Computed values

formula  symmetry  case  method  remark  result
cubic VFeCoGa  F-43m, No. 216  -  r2SCAN meta-GGA  doubtful  density of states within about 0.2 eV of the Fermi energy 0.621 states/eV per atom; ⟨vF⟩ 2.094 10⁵ m/s; spin polarisation near the Fermi level 56.20 %; maximum spin magnetic moment on a single atom 1.142 μ_B
monoclinic CaRuCdH6  Cm, No. 8  on the lattice of BaRuCdH6  DFT (PBEsol)  -  static dielectric constant ε0 16.5
hexagonal graphite (C)  -  -1% uniaxial strain along [1-100]  GFN1-xTB (tight binding)  -  lowest ω_opt(Γ) (< 0 if imaginary) 22.27 cm-1
monoclinic In2Ga5N4As3  Cm, No. 8  -  DFT (PBEsol)  -  ΔHf -0.13 eV atom⁻¹
HfPdNiAl  P63mc  -  r2SCAN meta-GGA  -  density of states within about 0.2 eV of the Fermi energy 0.551 states/eV per atom
BaRh2Cd  R-3m  -  r2SCAN meta-GGA  doubtful  ⟨vF⟩ 2.832 10⁵ m/s
Ag4O3  I41/amd  -  MACE-MPA-0 (machine-learned potential)  without LO-TO splitting  highest optical phonon frequency at Γ 483 cm-1
CsBe4P2As  P4/mmm  -  DFT (PBEsol)  without LO-TO splitting  highest optical phonon frequency at Γ 592 cm-1
antiferroelectric NaCN  -  -  r2SCAN meta-GGA  -  mean atomic volume 15.6 Å^3/atom
orthorhombic K2PdSe2  Cmc2_1, No. 36  on the lattice of K2PdS2  DFT (PBEsol)  -  lowest ω_opt(Γ) (< 0 if imaginary) 21.35 cm-1; average ε∞ 6.554; long-wavelength refractive index n∞ averaged over polarisation directions 2.560
infinite-layer SrCuO2  -  -  DFT (PBEsol)  -  phonon-limited basal-plane resistivity at 300 K 6.612 μΩ-cm; c-axis electron-phonon resistivity at 300 K 719.3 μΩ-cm; λe-ph 0.140; 300 K electron mean free path 22.04 nm
tetragonal TiNb2Mn3  P4/mmm, No. 123  -  DFT (PBEsol)  -  magnetic moment per atom 0.04 μ_B/atom